Calculated properties

[vdW-DF3-opt2] tetragonal GaHfMoZr [#99]: electronic density of states near the Fermi level (within about 0.2 eV) = 0.617 states/eV per atom, mean Fermi velocity ⟨vF⟩ = 3.972 10⁵ m/s
[PBEsol] orthorhombic Au3GaSr2 [#25]: electronic density of states near the Fermi level (within about 0.2 eV) = 0.525 states/eV per atom, GH = 19.68 GPa, VRH Young's modulus = 52.99 GPa, Poisson's ratio (Voigt–Reuss–Hill average) = 0.346, speed of sound (longitudinal, polycrystalline) = 2.980 km s⁻¹, polycrystalline shear wave velocity = 1.445 km s⁻¹
[AM05] monoclinic Cl2INNi3 [#6]: electronic density of states near the Fermi level (within about 0.2 eV) = 0.559 states/eV per atom, spin polarisation near the Fermi level = -11.56 %, largest atomic spin magnetic moment = 0.763 μ_B
[MS1] rhombohedral CSc3 [#167], same cell size and shape as Sc3O: electronic density of states near the Fermi level (within about 0.2 eV) = 1.218 states/eV per atom
[r2SCAN+SOC] tetragonal CuGeMn2 [#123]: electronic density of states near the Fermi level (within about 0.2 eV) = 0.667 states/eV per atom, largest atomic spin magnetic moment = 3.260 μ_B, maximum on-site orbital magnetic moment (absolute value) = 0.007 μ_B
[PBEsol] rhombohedral Hf2RuTi2 [#166], same cell size and shape as Ti2Nb2Ru: electronic density of states near the Fermi level (within about 0.2 eV) = 0.920 states/eV per atom
[optB88-vdW] Cu3Au-type InPt3, +2.25% strain applied along the [111] axis: electronic density of states near the Fermi level (within about 0.2 eV) = 0.817 states/eV per atom, mean Fermi velocity ⟨vF⟩ = 3.709 10⁵ m/s, energy difference ΔE with respect to the unstrained lattice = 5.293 meV atom⁻¹, uniaxial stress (tension positive) = 4.410 GPa
[r²SCAN] Ni7Al [I4/mmm], -1.5% biaxial strain in the (100) plane: electronic density of states near the Fermi level (within about 0.2 eV) = 0.974 states/eV per atom, spin polarisation near the Fermi level = -60.09 %, largest atomic spin magnetic moment = 0.733 μ_B, energy difference ΔE with respect to the unstrained lattice = 4.168 meV atom⁻¹, direction-averaged in-plane stress σip (positive for tension) = -4.194 GPa
[PBEsol] Mn2GeSe4 [Cmmm], on the lattice of Mn2SnSe4: electronic density of states near the Fermi level (within about 0.2 eV) = 0.436 states/eV per atom, largest atomic spin magnetic moment = 4.032 μ_B
[WC] HfAgIn [P63/mmc]: electronic density of states near the Fermi level (within about 0.2 eV) = 0.717 states/eV per atom
[r²SCAN] orthorhombic CMoN2Nb3 [#71]: electronic density of states near the Fermi level (within about 0.2 eV) = 0.373 states/eV per atom
[LDA] tetragonal HfMg2Ta [#123]: electronic density of states near the Fermi level (within about 0.2 eV) = 1.013 states/eV per atom, mean Fermi velocity ⟨vF⟩ = 3.331 10⁵ m/s
[HSE06] hexagonal CuLaSb [#187]: electronic density of states near the Fermi level (within about 0.2 eV) = 0.608 states/eV per atom, mean Fermi velocity ⟨vF⟩ = 4.036 10⁵ m/s, GH = 51.51 GPa, VRH Young's modulus = 125.9 GPa, Poisson's ratio (Voigt–Reuss–Hill average) = 0.222, speed of sound (longitudinal, polycrystalline) = 4.473 km s⁻¹
[r²SCAN] rhombohedral Al3NiW2 [#166]: electronic density of states near the Fermi level (within about 0.2 eV) = 0.396 states/eV per atom
[HSE12+SOC] orthorhombic CN2Nb2W [#38], under +3% shear between [010] and [001]: electronic density of states near the Fermi level (within about 0.2 eV) = 0.050 states/eV per atom, energy difference ΔE with respect to the unstrained lattice = 7.145 meV atom⁻¹, shearing stress (τ) = 7.260 GPa
[LDA] hexagonal Al3AuLa3Si2 [#189]: electronic density of states near the Fermi level (within about 0.2 eV) = 0.466 states/eV per atom